Simulation summary

Compound  Space group  System  Functional  Surface energy [J/m^2]
TaMo  C2/m  (010) surface, 9.0 Å film  DFT (r2SCAN)  2.89